First-principles data

LaScPd₂ [P4/mmm, #123], (110) surface plane, t_film = 9.5 Å / DFT-HSE06 / work function φ 2.91 eV
CsCl-type LiTl, (110) surface plane, t_film = 16.9 Å / r2SCAN+SOC (remark: doubtful) / work function φ 3.62 eV
V₃Mo, thin (100)-oriented layer, ~9 Å thick ({100} of the parent cubic lattice), outermost V replaced by Nb / HISS / work function φ 4.22 eV
Sc₂Ni₆Si [P3̄m1, #164], (0001) surface plane, t_film = 15.9 Å / DFT-PBEsol / work function φ 4.72 eV
Nb₅W₃ [P4/mmm, #123], (110) surface plane, t_film = 11.4 Å / r2SCAN+SOC / work function φ 4.64 eV
Au8Zn2Sn [C2/m], (100) surface, 14.1 Å film / DFT-PBEsol / work function φ 4.77 eV
ZrAg₂In [P4mm, #99], (110) surface plane, t_film = 6.8 Å / DFT-HSE06 / work function φ 4.09 eV
VMo [Fd3̄m, #227], (001) surface plane, t_film = 10.6 Å / LDA+SOC / work function φ 4.03 eV
V₃S₂ [I4/mmm, #139], 2D form, thickness of 3 layers / HSE06+D3(BJ) / work function φ 4.28 eV
W₃Al₈, thin (100)-oriented layer, ~13 Å slab cut parallel to {320} of the tetragonal parent structure, with Ti occupying the outermost Al sites / DFT-HSE06 / work function φ 3.51 eV
Ca6Zn5Ga [Cmmm], (010) surface, 7.6 Å film / SG4 / work function φ 3.00 eV
Ag₅Cu₄ [Fmm2, #42], (010) surface plane, t_film = 5.9 Å / DFT-r2SCAN / work function φ 4.31 eV